Calculated properties

KI (100) [Fm-3m]/SrZn<sub>2</sub>P<sub>2</sub> (0001) [P-3m1] stack by r2SCAN+rVV10 with HSE06 band edges → ΔE<sub>v</sub> (film relative to the substrate) -1.94 eV, ΔE<sub>c</sub> (film relative to the substrate) 1.32 eV
WS<sub>2</sub> (0001) [P6<sub>3</sub>/mmc]/SrSi<sub>6</sub>N<sub>8</sub> (010) [Imm2] stack by r2SCAN+rVV10 with HSE06 band edges → ΔE<sub>v</sub> (film relative to the substrate) 1.46 eV, ΔE<sub>c</sub> (film relative to the substrate) -1.48 eV
BaO (100) [Fm-3m]/SrS<sub>2</sub> (112) [I4/mcm] stack, lattice match 4 by r2SCAN+rVV10 with HSE06 band edges → ΔE<sub>v</sub> (film relative to the substrate) -1.03 eV, ΔE<sub>c</sub> (film relative to the substrate) -0.179 eV
SnSe (100) [Pnma]/BeTe (110) [F-43m] stack by r2SCAN+rVV10 with HSE06 band edges → ΔE<sub>v</sub> (film relative to the substrate) 0.836 eV, ΔE<sub>c</sub> (film relative to the substrate) -0.565 eV
R-3m La2GeI2(0001) on F-43m CdTe(111)A, fit 2 by r2SCAN+rVV10 with HSE06 band edges → ΔE<sub>v</sub> (film relative to the substrate) -0.463 eV, ΔE<sub>c</sub> (film relative to the substrate) -1.12 eV
CaHI (001) [P4/nmm]/Ba<sub>3</sub>P<sub>2</sub>O<sub>8</sub> (0001) [R-3m] stack by r2SCAN+rVV10 with HSE06 band edges → ΔE<sub>v</sub> (film relative to the substrate) -0.974 eV, ΔE<sub>c</sub> (film relative to the substrate) -4.12 eV
ScTaO<sub>4</sub> (010) [P2/c]/InGaZnO<sub>4</sub> (11-20) [R3m] stack by r2SCAN+rVV10 with HSE06 band edges → ΔE<sub>v</sub> (film relative to the substrate) -0.432 eV, ΔE<sub>c</sub> (film relative to the substrate) 2.37 eV
Fm-3m LiCl(100) on P43212 ZnP2(001), fit 2 by r2SCAN+rVV10 with HSE06 band edges → ΔE<sub>v</sub> (film relative to the substrate) -3.16 eV, ΔE<sub>c</sub> (film relative to the substrate) 2.61 eV
ZnSiO<sub>3</sub> (110) [C2/c]/SiC (110) [F-43m] stack by r2SCAN+rVV10 with HSE06 band edges → ΔE<sub>v</sub> (film relative to the substrate) -2.09 eV, ΔE<sub>c</sub> (film relative to the substrate) 1.24 eV
ZnSiN<sub>2</sub> (010) [Pna2<sub>1</sub>]/BN (110) [F-43m] stack, lattice match 2 by r2SCAN+rVV10 with HSE06 band edges → ΔE<sub>v</sub> (film relative to the substrate) 0.397 eV, ΔE<sub>c</sub> (film relative to the substrate) -0.515 eV
Fm-3m LiCl(100) on I4/mmm SrO2(001), fit 2 by r2SCAN+rVV10 with HSE06 band edges → ΔE<sub>v</sub> (film relative to the substrate) -1.47 eV, ΔE<sub>c</sub> (film relative to the substrate) 1.72 eV
BeS (110) [F-43m]/ZnSe (110) [F-43m] stack by r2SCAN+rVV10 with HSE06 band edges → ΔE<sub>v</sub> (film relative to the substrate) -1.06 eV, ΔE<sub>c</sub> (film relative to the substrate) 0.678 eV
CdSe (100) [F-43m]/Cu<sub>2</sub>CdSiTe<sub>4</sub> (001) [I-42m] stack by r2SCAN+rVV10 with HSE06 band edges → ΔE<sub>v</sub> (film relative to the substrate) -0.423 eV, ΔE<sub>c</sub> (film relative to the substrate) -0.172 eV
LiI (100) [Fm-3m]/ZrCoBi (100) [F-43m] stack, lattice match 3 by r2SCAN+rVV10 with HSE06 band edges → ΔE<sub>v</sub> (film relative to the substrate) -2.69 eV, ΔE<sub>c</sub> (film relative to the substrate) 0.977 eV
MgCl<sub>2</sub> (0001) [P-3m1]/CuCl (110) [F-43m] stack by r2SCAN+rVV10 with HSE06 band edges → ΔE<sub>v</sub> (film relative to the substrate) -2.99 eV, ΔE<sub>c</sub> (film relative to the substrate) 1.64 eV
Al<sub>2</sub>O<sub>3</sub> (01-12) [R-3c]/CuInS<sub>2</sub> (101) [I-42d] stack by r2SCAN+rVV10 with HSE06 band edges → ΔE<sub>v</sub> (film relative to the substrate) -3.21 eV, ΔE<sub>c</sub> (film relative to the substrate) 3.80 eV
Fm-3m Mg2Si(110) on P21/c As2Se3(010) by r2SCAN+rVV10 with HSE06 band edges → ΔE<sub>v</sub> (film relative to the substrate) 0.893 eV, ΔE<sub>c</sub> (film relative to the substrate) -0.535 eV
Al<sub>2</sub>O<sub>3</sub> (01-12) [R-3c]/HgCdTe<sub>2</sub> (100) [P-4m2] [zincblende (110)] stack by r2SCAN+rVV10 with HSE06 band edges → ΔE<sub>v</sub> (film relative to the substrate) -3.11 eV, ΔE<sub>c</sub> (film relative to the substrate) 4.65 eV
RbF (100) [Fm-3m]/CaS (100) [Fm-3m] stack, lattice match 2 by r2SCAN+rVV10 with HSE06 band edges → ΔE<sub>v</sub> (film relative to the substrate) -4.00 eV, ΔE<sub>c</sub> (film relative to the substrate) 0.344 eV
GaN (11-20) [P6<sub>3</sub>mc]/AlInN<sub>2</sub> (100) [Pmc2<sub>1</sub>] [wurtzite (11-20)] stack, lattice match 3 by r2SCAN+rVV10 with HSE06 band edges → ΔE<sub>v</sub> (film relative to the substrate) 0.0370 eV, ΔE<sub>c</sub> (film relative to the substrate) 0.721 eV
CaF<sub>2</sub> (111) [Fm-3m]/Ag<sub>2</sub>SO<sub>4</sub> (001) [Fddd] stack by r2SCAN+rVV10 with HSE06 band edges → ΔE<sub>v</sub> (film relative to the substrate) -3.01 eV, ΔE<sub>c</sub> (film relative to the substrate) 3.32 eV
TiO<sub>2</sub> (101) [P4<sub>2</sub>/mnm]/Te<sub>2</sub>O<sub>5</sub> (001) [P2<sub>1</sub>] stack by r2SCAN+rVV10 with HSE06 band edges → ΔE<sub>v</sub> (film relative to the substrate) 0.301 eV, ΔE<sub>c</sub> (film relative to the substrate) 0.341 eV
KCl (100) [Fm-3m]/Ge<sub>2</sub>Sb<sub>2</sub>Te<sub>5</sub> (0001) [P-3m1] stack by r2SCAN+rVV10 with HSE06 band edges → ΔE<sub>v</sub> (film relative to the substrate) -2.70 eV, ΔE<sub>c</sub> (film relative to the substrate) 3.56 eV
rubidium hexachlorotellurate (111)/cesium hexachloroplatinate (111) heterostructure by r2SCAN+rVV10 with HSE06 band edges → ΔE<sub>v</sub> (film relative to the substrate) 1.03 eV, ΔE<sub>c</sub> (film relative to the substrate) 0.949 eV